First-principles data

In$_{3}$ClF$_{2}$ (P4/nmm, no. 129); HSE06 with spin-orbit coupling where it matters, averaged at 300 K; mean hole mass in HSE06: 2.93 mₑ